Computed values

Q: What does ωB97M-V//r2SCAN+rVV10 give for H2 adsorbed on a full inhibitor layer of methanesulfonic acid (bound by MeSO3H + OH* → CH3SO3* + H2O; 3.4 per nm²) on amorphous SiO2 with 4.1 OH per nm² (1.45 nm² cell) (remark: r2SCAN+rVV10 missed its lab check on layers' densities and losses; one patch of a glass that a learned potential made; the slab has a lower form)?
A: The energy change on adsorption of the intact molecule (negative if bound) is -0.12 eV.

Task: estimate the HSE06 result for cubic SrCd (Pm$\bar{3}$m) (geometry optimized at the r²SCAN level).
Answer: ρ₀λ figure of merit in the constant-mean-free-path approximation 13.7 ×10⁻¹⁶ Ω m²